{"formula": "N-for-S substitution in suspended single-layer SnS with puckered (phosphorene-like) structure", "xc": "r2SCAN+rVV10 + SOC", "remark": "such values missed their lab check", "transition level above valence band (+1/0) [eV]": 0.04, "transition level below conduction band (+1/0) [eV]": 1.74, "transition level relative to the vacuum level (+1/0) [eV]": -4.92, "transition level above valence band (0/-1) [eV]": 0.54, "transition level below conduction band (0/-1) [eV]": 1.25, "transition level relative to the vacuum level (0/-1) [eV]": -4.43}
{"formula": "alpha-silicon nitride", "case": "sulfur substitutional on nitrogen (SN), Wyckoff 6c, CN = 3 (Si), d_avg = 1.73 Å", "xc": "G₀W₀@r2SCAN + r2SCAN relaxation energies", "remark": "an unsure finite-size correction; a charge may not be stable; the host's gap may be too narrow; not converged with the cell's size; not checked against measurements", "transition level above valence band (-2/-3) [eV]": 5.51}
{"formula": "polar orthorhombic zirconia", "case": "gold at an interstitial site (Au_{i})", "xc": "G₀W₀@r2SCAN + r2SCAN relaxation energies", "remark": "a lower state may be missing; spin-orbit coupling matters here, and is left out; less sure for a partly filled d or f shell; the carriers may be the host's own; an unsure finite-size correction; a charge may not be stable; the host's gap may be too narrow; not converged with the cell's size; not checked against measurements", "transition level above valence band (+4/+3) [eV]": 0.11}
{"formula": "Si_int inside the layer in free-standing MoSi2N4 monolayer", "xc": "r2SCAN+rVV10", "remark": "such values missed their lab check", "transition level above valence band (+2/+1) [eV]": -0.59, "transition level below conduction band (+2/+1) [eV]": 2.50, "transition level relative to the vacuum level (+2/+1) [eV]": -6.07}